First-principles data

DFT (r2SCAN) run on TiVSi in Pnma finished: G-modulus = 101 GPa, Young's modulus of elasticity = 253 GPa
DFT (PBE) run on Sm2ZrN3 in C2/m finished: G-modulus = 123 GPa, Young's modulus of elasticity = 300 GPa
DFT (PBE) run on Y2RhPtGa2 in No. 31 finished: G-modulus = 34.6 GPa, Young's modulus of elasticity = 94 GPa
r2SCAN+rVV10 run on CdSe2O5 in No. 15 finished: G-modulus = 18 GPa, Young's modulus of elasticity = 48 GPa
DFT (r2SCAN) run on CdIr2Se4 in No. 227, spin polarisation off finished: G-modulus = 37 GPa, Young's modulus of elasticity = 99 GPa
DFT (r2SCAN) run on CeIrPt2 in No. 123 finished: G-modulus = 71 GPa, Young's modulus of elasticity = 190 GPa
DFT (r2SCAN) run on full-Heusler Ni2HfSn finished: G-modulus = 56 GPa, Young's modulus of elasticity = 152 GPa
r2SCAN+rVV10 run on Tl5YS4 in No. 10 finished: G-modulus = 15 GPa, Young's modulus of elasticity = 39 GPa
DFT (r2SCAN) run on Ca2Ni2GaSi3 in No. 38 finished: G-modulus = 57 GPa, Young's modulus of elasticity = 141 GPa
DFT (r2SCAN) run on Na2CuP in No. 194 finished: G-modulus = 30 GPa, Young's modulus of elasticity = 73 GPa
DFT (r2SCAN) run on EuMo2Al4 in No. 139 finished: G-modulus = 84 GPa, Young's modulus of elasticity = 206 GPa
DFT (r2SCAN) run on YCuZn in No. 62 finished: G-modulus = 18 GPa, Young's modulus of elasticity = 51 GPa
DFT (PBE) run on TaIrB in No. 51 finished: G-modulus = 142 GPa, Young's modulus of elasticity = 368 GPa
DFT (r2SCAN) run on VRh in No. 65 finished: G-modulus = 99 GPa, Young's modulus of elasticity = 260 GPa
DFT (r2SCAN) run on Mo2Ir3B4 in No. 65, spin polarisation off finished: G-modulus = 121 GPa, Young's modulus of elasticity = 322 GPa
r2SCAN+U run on Co3Al3Cr2O12 in R3 finished: G-modulus = 149.4 GPa, Young's modulus of elasticity = 371 GPa